Simulation summary

With PBEsol, we obtain for Y2TaNbO8 (No. 1) an average distance from Ta to its 7 nearest neighbors of 2.056 angstrom.

Calculations on YTaO4 (yttrium tantalate) (No. 4) with PBEsol yield an average distance from Ta to its 7 nearest neighbors of 2.060 angstrom.